Calculated properties

RuAg2Cu3 in P3m1, +1.2% biaxial strain in the (0001) plane by DFT (PBEsol) -> cell volume per atom 13.8 Å³ per atom
chalcopyrite-type ZnSiP2, biaxially strained by +0.8% in the (001) plane by mBJ -> computed E_gap 1.99 eV [experimental value: unstrained ZnSiP2 (I-42d): band gap 2.13 eV (77 K, pseudodirect or indirect, weak, E perpendicular to c, possibly defect-related, absorption)]
Nb2GaC in R3m by r2SCAN meta-GGA -> Debye temperature Θ_D from the average sound velocity 526.1 K
MgGeZn4O6 in P3, #143 by SevenNet-l3i5 (machine-learned potential) -> lowest optical phonon frequency at Γ (imaginary shown as negative) 90.32 cm^-1
Cu3AsS3Se in Cm, -1.5% biaxial strain in the (010) plane by r2SCAN meta-GGA -> maximum first-shell S–neighbour separation r_max 2.297 Å, out-of-plane strain normal to (010) 1.312 %
InSb3S2Te4 in Pm, #6, +2% biaxial (001) strain at constant perpendicular cell length by rev-vdW-DF2 (remark: doubtful: the gap is so narrow that the bands may be inverted) -> harmonic average of the effective mass of holes over crystal directions 0.216 m_0
ordered Al2SiSe0.5S0.5 in C2, #5 by r2SCAN+D3(BJ) -> computed E_gap 1.34 eV
MoRb2Br6 in Fm-3m, #225 by HSE06 hybrid DFT -> DOS within ~0.2 eV of E_F 0.596 states/eV per atom, spin polarization near E_F 100 %, largest local magnetic moment (spin contribution) 1.594 μB
tetragonal TiCaO3 in I4/mcm, #140, uniaxially strained by -2.25% along [001] by PET-OMat-S (machine-learned potential) -> elastic strain energy 5.691 meV per atom, uniaxial normal stress (compression negative) -7.146 GPa
InPd2Ta in P4/mmm, #123 by vdW-DF-cx (remark: doubtful: the cell is unstable against strain in DFT) -> C11 136.2 GPa, C12 164.9 GPa, C13 149.8 GPa, C33 182.5 GPa, C44 54.79 GPa
Os2Sc in Fd-3m, #227, keeping the NpOs2 lattice by r2SCAN meta-GGA -> Poisson's ratio ν_H in the Hill approximation 0.443
coesite (SiO2), uniaxially strained by -0.8% along [001] by non-SCC DFTB (tight binding) -> elastic strain energy 0.252 meV per atom, uniaxial normal stress (compression negative) -0.838 GPa
ordered Sc0.5Ga0.25Al0.25N in I-4, #82, under uniaxial strain of +3% in the [110] direction, other dimensions fixed by r2SCAN meta-GGA -> total (electronic + ionic) dielectric constant 11.6
4H-SiC in P63mc, #186, starting from P63mc structure 2 by DFT (PBEsol) -> computed E_gap 2.11 eV [experimental value: band gap 3.26 eV (4H, 300 K)]
ScBi2Sb in Cmc21 by SCAN (remark: doubtful: it includes the strain energy of another functional's geometry) -> ΔE_f -0.33 eV per atom
PbCdSeTe in P4/nmm, #129, pressurized to 3 GPa by r2SCAN meta-GGA -> relative volume variation -5.747 %